First-principles data

- interstitial H at the coincidence interface of RuAl(110) with Si-terminated 3C-SiC(111), one solute atom per 1.64 nm², matched at 13:20 surface cells, rotated by 16.1°, SiC strained by 0.8% and -1.3%: PBEsol (remark: not checked against measurements; an idealized interface, with no sites tried inside the SiC) interstitial segregation energy from bulk RuAl at the lowest-energy segregation site (negative if exothermic) -0.71 eV
- interstitially dissolved N at the [1$\bar{1}$0] symmetric tilt Σ3 (111) grain boundary in CsCl-type RuAl, 1 solute atom per 0.62 nm²: r2SCAN (remark: not checked against measurements) interstitial segregation energy from bulk RuAl at the lowest-energy segregation site (negative if exothermic) 0.24 eV
- C in an interstitial site at the commensurate RuAl(110)/TaN(0001) interface, TaN in the WC-type structure with Ta termination, energetically preferred interstitial site, solute coverage of one atom per 1.51 nm², surface unit cells matched 6:10, relative rotation 24.7°, 1.6% and -0.5% strain on TaN: r2SCAN (remark: not checked against measurements; an idealized interface, with no sites tried inside the TaN) E$_{segr}$ vs interstitial solute in bulk RuAl (<0 = bound) -1.26 eV
- interstitial H at the metastable form of the coincidence interface of RuAl(110) with O-terminated α-quartz SiO2(0001), Γ = 1/1.26 atoms/nm², 10:6 interface supercell, twisted by 0°, SiO$_{2}$ lattice strained 1.1% and -1%: RPBE (remark: not checked against measurements; an idealized interface, with no sites tried inside the SiO2; the partner has distorted; the clean interface may be only metastable; the host has moments that may be an artifact; the interface was relaxed in a higher electronic state) interstitial segregation energy from bulk RuAl at the lowest-energy segregation site (negative if exothermic) -1.12 eV
- interstitial B at the coincidence interface of RuAl(110) with N-terminated TiN(111), one solute atom per 1.64 nm², matched at 13:21 surface cells, rotated by 11.3°, TiN strained by 1.7% and -1.2%: PBEsol (remark: not checked against measurements; an idealized interface, with no sites tried inside the TiN) interstitial segregation energy from bulk RuAl at the lowest-energy segregation site (negative if exothermic) -1.23 eV
- interstitial H at the coincidence interface of RuAl(110) with Ti(0001), most stable interstitial site, one solute atom per 1.26 nm², matched at 10:18 surface cells, rotated by 5.3°, Ti strained by -2.2% and -4.2%: r2SCAN (remark: not checked against measurements; an idealized interface, with no sites tried inside the Ti) E$_{segr}$ vs interstitial solute in bulk RuAl (<0 = bound) -0.84 eV